| Formula | Symmetry | Case | Method | Remark | Substitution energy [eV] |
|---|---|---|---|---|---|
| magnesium metasilicate ilmenite | - | Ir_Si defect, substitution level 1/14 | MACE-MPA-0 (machine-learned potential) | - | 6.86 |
| NaScPb2O6 | R3, No. 146 | In_Pb defect (site 1 of 2), substitution level 1/6 | PET-OMat-S (machine-learned potential) | - | -0.29 |
| Sc2Rh5B2Ge | P4/mbm, No. 127 | Ti_Sc defect, substitution level 1/8 | optPBE-vdW | doubtful: it includes the strain energy of another functional's geometry | 0.96 |
| 4Hb-TaSe2 | P63/mmc | Bi substituting for Ta (site 1 of 2), 1 in 16 | DFT-LDA | doubtful: it includes the strain energy of another functional's geometry | 3.55 |